Calculated properties

When NaAsTe (space group R-3) is calculated with HSE06 hybrid DFT, the calculated minimum direct band gap is 1.67 eV and the calculated band gap including spin-orbit coupling is 1.58 eV.

We ran r2SCAN meta-GGA on the (101) facet of AcBaSiO3N (space group P2_1/c) and found that its E_surf is 1.04 J/m^2.

As measured, BiBaO3 (C2/m) has a bulk modulus of 157 GPa (high-pressure X-ray diffraction). When BiBaO3 (space group Pnma) is calculated with DFT (PBEsol), the bulk modulus K is 75 GPa.

Measurements on CuI (cubic, F-43m) find a density of 5.62 g/cm³. Measurements on CuI (sphalerite, F-43m) find a band gap of 3.06 eV (298 K). Measurements on CuI (γ, F-43m) find a band gap of 3.1 eV (direct). When wurtzite CuI (space group P6_3mc) is calculated with HSE06 hybrid DFT, the calculated minimum direct band gap is 2.64 eV, the calculated band gap including spin-orbit coupling is 2.41 eV, the density is 5.58 g cm⁻³ and the energy above the lowest-energy combination of other phases is -72 meV/atom.

We ran r2SCAN meta-GGA on AlRe2 (space group I4/mmm) and found that its atomic volume is 14.2 A^3/atom.

When ReW5MnLa3O24 (space group P1) is calculated with HSEsol, the atomic volume is 14.4 A^3/atom.

We ran r2SCAN+rVV10 on Mo30CsSb12P24 (space group Pmm2) and found that its atomic volume is 19.1 A^3/atom.

When SnIn2CrAs4 (space group I-42m) is calculated with HSE06+D3, the ΔEf is -0.17 eV atom⁻¹.

We ran r2SCAN meta-GGA on Pd5B (space group P2_1/c) and found that its G is 43 GPa and its Young's modulus (Y) is 119 GPa.

When NbAgO3 (space group R3c) is calculated with r2SCAN meta-GGA, the ΔEf is -2.08 eV atom⁻¹.

When the (11-1) facet of GaMoScGe3 (space group C2) is calculated with r2SCAN meta-GGA, the E_surf is 1.18 J/m^2.

Experiment gives Bi2O3 (P21/c) a formation enthalpy of -577 kJ/mol (298 K). We ran r2SCAN meta-GGA on Bi2O3 (space group P1) and found that its ΔEf is -1.26 eV atom⁻¹.